* hexagonal HfCd₂ [P6₃/mmc, #194], -2% biaxial strain parallel to (0001): PBE density of electronic states g(E) within roughly 0.4 eV on either side of the Fermi level 0.949 states/eV per atom, energy difference ΔE with respect to the unstrained lattice 9.326 meV per atom, avg. in-plane stress (+ = tension) -3.810 GPa